DFT results

* Al(110) surface carrying 17.8 adsorbed oxygen atoms per nm², with no termination before adsorption, reaction H2O(g) → O(surface) + H2(g), 0.90 nm^2 surface supercell: rev-vdW-DF2//r2SCAN+rVV10 (remark: r2SCAN+rVV10 missed its lab check; a rebuilt layer, which a real surface needn't reach) integral reaction energy at this coverage, averaged from zero coverage -2.44 eV
* restructured fluorinated (-111)-oriented monoclinic HfO2 surface with F, after exchanging 2.3 × 10¹⁴ O atoms/cm² for 2 F apiece, reaction O(surface) + F2(g) → 2 F(surface) + 1/2 O2(g), 1.31 nm^2 surface supercell: RPBE//r2SCAN+rVV10 (remark: not checked against measurements; a rebuilt layer, which a real surface needn't reach) integral reaction energy at this coverage, averaged from zero coverage -4.16 eV